Calculated properties

- a Si dangling bond (backed by three C) near the interface of nitrided SiO2 on the polar faces of 4H-SiC, 0.7 Å into the 4H-SiC from interface 1, the Si face, (0001), of 4H-SiC against nitrided SiO2, total charge 0, reaction: Si-H + H2O → Si-OH + H2: r2SCAN + transition-state theory with a kT/h prefactor (remark: one path at one site in one model; not checked against measurements) log10 of the zero-point-corrected forward rate per second (at 125 °C) -4.3, log10 of the zero-point-corrected forward rate per second (at 400 °C) 3.0, log10 of the zero-point-corrected reverse rate per second (at 125 °C) -23.2, log10 of the zero-point-corrected reverse rate per second (at 400 °C) -8.2
- near-interfacial V_O in an amorphous Al$_2$O$_3$/SiO$_2$ bilayer, both layers amorphous, 1.2 Å into the amorphous Al2O3 from interface 1, total charge 0, reaction: the O vacancy + H2 → 2 H on its cations: HSE06 + transition-state theory with a kT/h prefactor (remark: one path at one site in one model; not checked against measurements) log10 of the zero-point-corrected forward rate per second (at 125 °C) 9.7, log10 of the zero-point-corrected forward rate per second (at 400 °C) 11.2, log10 of the zero-point-corrected reverse rate per second (at 125 °C) -20.2, log10 of the zero-point-corrected reverse rate per second (at 400 °C) -6.4
- V_O near the SiO$_2$/Si(001) interface, model 2, 1.4 Å into the amorphous SiO2 from interface 1, total charge 0, reaction: Si-Si + H2O → Si-OH + H-Si: r2SCAN + transition-state theory with a kT/h prefactor (remark: one path at one site in one model; the reactants have a lower arrangement; not checked against measurements) log10 of the zero-point-corrected forward rate per second (at 125 °C) -2.8, log10 of the zero-point-corrected forward rate per second (at 400 °C) 3.9
- Si(001)/Si$_2$N$_2$O interface, Si dangling bond (backed by three Si, a centre of the Pb family) near the interface, 0.8 Å into the Si from interface 1, total charge 0, reaction: Si-H → bare Si + H in a nearby bond: RPBE + transition-state theory with a kT/h prefactor (remark: one path at one site in one model; more than one step, with one saddle converged; the same calculation in HSE06 missed its lab check) log10 of the zero-point-corrected forward rate per second (at 125 °C) -17.1, log10 of the zero-point-corrected forward rate per second (at 400 °C) -4.6, log10 of the zero-point-corrected reverse rate per second (at 125 °C) 4.2, log10 of the zero-point-corrected reverse rate per second (at 400 °C) 8.0
- threefold-coordinated Al with a dangling bond (bonded to three N) near Si$_3$N$_4$/Al$_{0.25}$Ga$_{0.75}$N interfaces on polar Al$_{0.25}$Ga$_{0.75}$N faces, 0.7 Å into the Al0.25Ga0.75N from interface 1, the metal face, (0001), of Al0.25Ga0.75N against Si3N4, total charge 0, reaction: Al• + H2 → Al-H + H: r2SCAN + transition-state theory with a kT/h prefactor (remark: one path at one site in one model; the H2 is bound to the site; the released atom ends up bonded, not free; not checked against measurements) log10 of the zero-point-corrected forward rate per second (at 125 °C) 7.1, log10 of the zero-point-corrected forward rate per second (at 400 °C) 9.7, log10 of the zero-point-corrected reverse rate per second (at 125 °C) 0.0, log10 of the zero-point-corrected reverse rate per second (at 400 °C) 5.5
- regular Al-O bond near the interface of orthorhombic Hf0.5Zr0.5O2(100) on amorphous Al2O3, 1.1 Å into the amorphous Al2O3 from interface 1, total charge 0, reaction: Al-O + H2 → Al-H + H-O: r2SCAN+rVV10 + transition-state theory with a kT/h prefactor (remark: one path at one site in one model; an end point may not be fully relaxed; not checked against measurements) log10 of the zero-point-corrected forward rate per second (at 125 °C) 3.6, log10 of the zero-point-corrected forward rate per second (at 400 °C) 7.6, log10 of the zero-point-corrected reverse rate per second (at 125 °C) 8.3, log10 of the zero-point-corrected reverse rate per second (at 400 °C) 10.4
- an O vacancy near the interface of Al2O3 on GaN(0001), 4.7 Å into the amorphous Al2O3 from interface 2, the N face, (000-1), of GaN against Al2O3, total charge +1, reaction: H in the O vacancy → the vacancy + H on a nearby anion: r2SCAN + transition-state theory with a kT/h prefactor (remark: one path at one site in one model; not checked against measurements) log10 of the zero-point-corrected forward rate per second (at 125 °C) -27.7, log10 of the zero-point-corrected forward rate per second (at 400 °C) -10.9
- Si4O5N2 on Si(001), Si dangling bond (backed by three Si, a centre of the Pb family) near the interface, 0.9 Å into the Si from interface 1, total charge 0, reaction: Si-H → bare Si + H in a nearby bond: HISS + transition-state theory with a kT/h prefactor (remark: one path at one site in one model; the same calculation in HSE06 missed its lab check) log10 of the zero-point-corrected forward rate per second (at 125 °C) -21.1, log10 of the zero-point-corrected forward rate per second (at 400 °C) -7.0, log10 of the zero-point-corrected reverse rate per second (at 125 °C) 5.8, log10 of the zero-point-corrected reverse rate per second (at 400 °C) 9.0
- near-interface regular oxygen atom, a-HfO$_2$ on a-InGa$_3$Zn$_2$O$_8$, 2.0 Å into the amorphous HfO2 from interface 2, total charge +1, reaction: O-H → H on another O, sought towards the channel's middle: HISS + transition-state theory with a kT/h prefactor (remark: one path at one site in one model; not checked against measurements) log10 of the zero-point-corrected forward rate per second (at 125 °C) 0.5, log10 of the zero-point-corrected forward rate per second (at 400 °C) 5.8, log10 of the zero-point-corrected reverse rate per second (at 125 °C) 7.0, log10 of the zero-point-corrected reverse rate per second (at 400 °C) 9.7
- dangling bond on a silicon atom with two Si and one O nearest neighbors, in the vicinity of the interface of the Si(001)/SiO$_2$/HfO$_2$ stack, 0.6 Å into the Si from interface 1, the upper (001) face of Si against SiO2, total charge 0, reaction: Si• + HF → Si-F + H: HISS + transition-state theory with a kT/h prefactor (remark: one path at one site in one model; the molecule starts bonded to another atom; the released atom ends up bonded, not free; not checked against measurements) log10 of the zero-point-corrected forward rate per second (at 125 °C) -10.3, log10 of the zero-point-corrected forward rate per second (at 400 °C) -0.6
- an As dangling bond (backed by two Ga) near the interface of Al2O3 on As-terminated GaAs(001), 0.7 Å into the GaAs from interface 1, the upper As-terminated (001) face of GaAs against Al2O3, total charge 0, reaction: As• + H2 → As-H + H: LC-ωPBE + transition-state theory with a kT/h prefactor (remark: one path at one site in one model; a route with other bond changes is lower; the released atom ends up bonded, not free; not checked against measurements) log10 of the zero-point-corrected forward rate per second (at 125 °C) 6.3, log10 of the zero-point-corrected forward rate per second (at 400 °C) 9.2
- an N dangling bond (backed by two Si and one Ga) near the interface of Si3N4 on the polar faces of GaN, 1.5 Å into the amorphous Si3N4 from interface 1, the Ga face, (0001), of GaN against Si3N4, total charge 0, reaction: N-H + H′2 → N-H′ + HH′: r2SCAN + transition-state theory with a kT/h prefactor (remark: one path at one site in one model; not checked against measurements) log10 of the zero-point-corrected forward rate per second (at 125 °C) -4.1, log10 of the zero-point-corrected forward rate per second (at 400 °C) 3.1, log10 of the zero-point-corrected reverse rate per second (at 125 °C) -4.1, log10 of the zero-point-corrected reverse rate per second (at 400 °C) 3.1
- near-interface O vacancy in Al$_2$O$_3$/Ge(001), 0.4 Å into the amorphous Al2O3 from interface 1, the upper (001) face of Ge against Al2O3, total charge 0, reaction: among the atoms of the O vacancy + H2, a step that breaks Ge-H, Ge-H and Al-O and forms Ge-H, Ge-H, Ge-O, O-Al, Al-O and Al-H: HISS + transition-state theory with a kT/h prefactor (remark: one path at one site in one model; a more direct path may be much lower; not checked against measurements) log10 of the zero-point-corrected forward rate per second (at 125 °C) -6.4, log10 of the zero-point-corrected forward rate per second (at 400 °C) 1.7, log10 of the zero-point-corrected reverse rate per second (at 125 °C) 3.1, log10 of the zero-point-corrected reverse rate per second (at 400 °C) 7.3
- a regular Hf-O bond near the interface of amorphous HfO2 on amorphous In3GaZn2O8, 0.8 Å into the amorphous HfO2 from interface 1, total charge 0, reaction: Hf-O + H2 → Hf-H + H-O: r2SCAN+rVV10 + transition-state theory with a kT/h prefactor (remark: one path at one site in one model; not checked against measurements) log10 of the zero-point-corrected forward rate per second (at 125 °C) 6.9, log10 of the zero-point-corrected forward rate per second (at 400 °C) 9.6, log10 of the zero-point-corrected reverse rate per second (at 125 °C) 8.8, log10 of the zero-point-corrected reverse rate per second (at 400 °C) 10.7
- near-interfacial V_O in an amorphous HfO$_2$/InGaZn$_4$O$_7$ bilayer, both layers amorphous, 0.9 Å into the amorphous InGaZn4O7 from interface 2, total charge +1, reaction: H in the O vacancy → the vacancy + H on a nearby anion: HISS + transition-state theory with a kT/h prefactor (remark: one path at one site in one model; not checked against measurements) log10 of the zero-point-corrected forward rate per second (at 125 °C) -3.6, log10 of the zero-point-corrected forward rate per second (at 400 °C) 3.4, log10 of the zero-point-corrected reverse rate per second (at 125 °C) -2.0, log10 of the zero-point-corrected reverse rate per second (at 400 °C) 4.3
- near-interface regular oxygen atom, a-Al$_2$O$_3$ on a-InGa$_3$Zn$_2$O$_8$, 1.9 Å into the amorphous Al2O3 from interface 2, total charge +1, reaction: O-H → H on another O, sought towards the channel's middle: r2SCAN + transition-state theory with a kT/h prefactor (remark: one path at one site in one model; not checked against measurements) log10 of the zero-point-corrected forward rate per second (at 125 °C) 8.4, log10 of the zero-point-corrected forward rate per second (at 400 °C) 10.5
- near-interfacial V_O in an amorphous SiO$_2$/InGaZnO$_4$ bilayer, both layers amorphous, 2.2 Å into the amorphous InGaZnO4 from interface 2, total charge 0, reaction: the O vacancy + H2 → 2 H on its cations: HSE06 + transition-state theory with a kT/h prefactor (remark: one path at one site in one model; not checked against measurements) log10 of the zero-point-corrected forward rate per second (at 125 °C) 2.8, log10 of the zero-point-corrected forward rate per second (at 400 °C) 7.1
- near-interfacial V_O in an amorphous HfO$_2$/Al$_2$O$_3$ bilayer, both layers amorphous, 1.9 Å into the amorphous HfO2 from interface 1, total charge +1, reaction: H in the O vacancy → the vacancy + H on a nearby anion: HSE06 + transition-state theory with a kT/h prefactor (remark: one path at one site in one model; not checked against measurements) log10 of the zero-point-corrected forward rate per second (at 125 °C) -27.6, log10 of the zero-point-corrected forward rate per second (at 400 °C) -10.8, log10 of the zero-point-corrected reverse rate per second (at 125 °C) 8.9, log10 of the zero-point-corrected reverse rate per second (at 400 °C) 10.8
- regular In-O bonding site near the all-amorphous interface of Al$_2$O$_3$ on InGaZnO$_4$, 3.3 Å into the amorphous InGaZnO4 from interface 2, total charge 0, reaction: In-O + H2O → In-OH + H-O: HISS + transition-state theory with a kT/h prefactor (remark: one path at one site in one model; may include a change elsewhere in the stack; not checked against measurements) log10 of the zero-point-corrected forward rate per second (at 125 °C) 8.0, log10 of the zero-point-corrected forward rate per second (at 400 °C) 10.2
- near-interface Ge dangling-bond defect backed by one Ge and two Si at SiO$_2$ on relaxed Si$_{0.5}$Ge$_{0.5}$(001), 1.4 Å into the Si0.5Ge0.5 from interface 1, total charge 0, reaction: Ge• + H2 → Ge-H + H: LC-ωPBE + transition-state theory with a kT/h prefactor (remark: one path at one site in one model; the released atom ends up bonded, not free; an end point may not be fully relaxed; the same calculation in HSE06 missed its lab check) log10 of the zero-point-corrected forward rate per second (at 125 °C) -1.1, log10 of the zero-point-corrected forward rate per second (at 400 °C) 4.8, log10 of the zero-point-corrected reverse rate per second (at 125 °C) 3.5, log10 of the zero-point-corrected reverse rate per second (at 400 °C) 7.6
- Si dangling bond with one Ge, one O and one Si neighbour near the interface of HfO$_2$/SiO$_2$ on (001)-oriented Si$_{0.75}$Ge$_{0.25}$ strained to Si, 0.6 Å into the Si0.75Ge0.25 from interface 1, the upper (001) face of Si0.75Ge0.25 against SiO2, total charge 0, reaction: among the atoms of Si-Cl + H2O, a step that breaks Si-Cl and O-H and forms Si-O, Hf-Cl and O-H: HSE06 + transition-state theory with a kT/h prefactor (remark: one path at one site in one model; a more direct path may be much lower; not checked against measurements) log10 of the zero-point-corrected forward rate per second (at 125 °C) -10.2, log10 of the zero-point-corrected forward rate per second (at 400 °C) -0.5, log10 of the zero-point-corrected reverse rate per second (at 125 °C) -36.9, log10 of the zero-point-corrected reverse rate per second (at 400 °C) -16.3
- silicon dangling bond with back bonds to two oxygen atoms and one silicon atom near the interface of SiO$_2$ with Si$_{0.75}$Ge$_{0.25}$(110) strained to match the silicon lattice, 1.4 Å into the amorphous SiO2 from interface 1, total charge 0, reaction: Si• + HCl → Si-Cl + H: LC-ωPBE + transition-state theory with a kT/h prefactor (remark: one path at one site in one model; not checked against measurements) log10 of the zero-point-corrected forward rate per second (at 125 °C) 3.7, log10 of the zero-point-corrected forward rate per second (at 400 °C) 7.7, log10 of the zero-point-corrected reverse rate per second (at 125 °C) -1.2, log10 of the zero-point-corrected reverse rate per second (at 400 °C) 4.8
- near-interfacial V_O in an amorphous Al$_2$O$_3$/InGaZn$_4$O$_7$ bilayer, both layers amorphous, 1.4 Å into the amorphous InGaZn4O7 from interface 2, total charge 0, reaction: the O vacancy + H2 → 2 H on its cations: HISS + transition-state theory with a kT/h prefactor (remark: one path at one site in one model; the reactants have a lower arrangement; not checked against measurements) log10 of the zero-point-corrected forward rate per second (at 125 °C) 8.6, log10 of the zero-point-corrected forward rate per second (at 400 °C) 10.6
- regular In-O bonding site near the all-amorphous interface of Al$_2$O$_3$ on In$_3$GaZn$_2$O$_8$, 3.3 Å into the amorphous In3GaZn2O8 from interface 2, total charge 0, reaction: In-O + H2O → In-OH + H-O: RPBE + transition-state theory with a kT/h prefactor (remark: one path at one site in one model; an end point may not be fully relaxed; not checked against measurements) log10 of the zero-point-corrected forward rate per second (at 125 °C) 10.2, log10 of the zero-point-corrected forward rate per second (at 400 °C) 11.5, log10 of the zero-point-corrected reverse rate per second (at 125 °C) 8.3, log10 of the zero-point-corrected reverse rate per second (at 400 °C) 10.4
- regular O atom near the interface of amorphous Al2O3 on ZnO(11-20), 3.1 Å into the amorphous Al2O3 from interface 1, total charge +1, reaction: O-H → H on another O, sought towards the channel's middle: r2SCAN + transition-state theory with a kT/h prefactor (remark: one path at one site in one model; not checked against measurements) log10 of the zero-point-corrected forward rate per second (at 125 °C) 0.5, log10 of the zero-point-corrected forward rate per second (at 400 °C) 5.8, log10 of the zero-point-corrected reverse rate per second (at 125 °C) 5.2, log10 of the zero-point-corrected reverse rate per second (at 400 °C) 8.6
- Ge dangling-bond centre with two Ge and one Si neighbours near the interface of SiO$_2$ and relaxed Si$_{0.25}$Ge$_{0.75}$(001), 0.5 Å into the Si0.25Ge0.75 from interface 2, total charge 0, reaction: Ge-H → bare Ge + H in a nearby bond: r2SCAN + transition-state theory with a kT/h prefactor (remark: one path at one site in one model; the same calculation in HSE06 missed its lab check) log10 of the zero-point-corrected forward rate per second (at 125 °C) -16.0, log10 of the zero-point-corrected forward rate per second (at 400 °C) -4.0
- near-interface regular oxygen atom, a-HfO$_2$ on a-InGaZnO$_4$, 2.7 Å into the amorphous InGaZnO4 from interface 1, total charge +1, reaction: O-H → H on another O, sought towards the channel's middle: HSE06 + transition-state theory with a kT/h prefactor (remark: one path at one site in one model; may include a change elsewhere in the stack; not checked against measurements) log10 of the zero-point-corrected forward rate per second (at 125 °C) 4.8, log10 of the zero-point-corrected forward rate per second (at 400 °C) 8.3, log10 of the zero-point-corrected reverse rate per second (at 125 °C) 10.0, log10 of the zero-point-corrected reverse rate per second (at 400 °C) 11.4
- germanium dangling bond back-bonded to three germanium atoms near the interface of GeO$_2$ with Ge(001), 1.5 Å into the Ge from interface 2, total charge 0, reaction: Ge-H → bare Ge + H in a nearby bond: HSE06 + transition-state theory with a kT/h prefactor (remark: one path at one site in one model; may include a change elsewhere in the stack; more than one step, with one saddle converged; not checked against measurements) log10 of the zero-point-corrected forward rate per second (at 125 °C) -9.1, log10 of the zero-point-corrected forward rate per second (at 400 °C) 0.1